When Ti3PtCo2 intermetallic (space group P4/mmm) is calculated with DFT (PBEsol), the formation energy from the elements is -0.6 eV/atom.
When the niobium cobalt nickel silicide NbCoNiSi2 (space group I-4m2) is calculated with WC (remark: doubtful: it includes the strain energy of another functional's geometry), the formation energy from the elements is -0.6 eV/atom.
When LaPt4Zn intermetallic (space group P-6m2) is calculated with AM05+SOC (remark: doubtful: it includes the strain energy of another functional's geometry), the formation energy from the elements is -0.7 eV/atom.
When TiNbIr6 intermetallic (space group P4/mmm) is calculated with r2SCAN+SOC, the formation energy from the elements is -0.7 eV/atom.